Calculated properties

Q: What does transition-state theory on ωB97M-V//r²SCAN+rVV10 give for the reaction O-[C3H9Si]* + ZrCp(NMe2)3 → O-Zr(C5H5)(NMe2)2* + [C3H9Si]NMe2 (ZrCp(NMe2)3 = (cyclopentadienyl)tris(dimethylamido)zirconium) at a full inhibitor layer of (dimethylamino)trimethylsilane (bound by SiMe3(NMe2) + H* → SiC3H9* + C2H7N; 2.5 per nm²) on a-HfO2 with a surface OH coverage of 6.7 per nm² (1.19 nm² cell, gas at 10 Pa) (remark: not checked against measurements; a higher saddle may lie on the way; from a constrained structure, not a true saddle; one patch of a glass that a learned potential made; with estimated vibrations)?
A: The log10 of the forward rate constant from the adsorbed state (s⁻¹) at 250 °C is -16.7.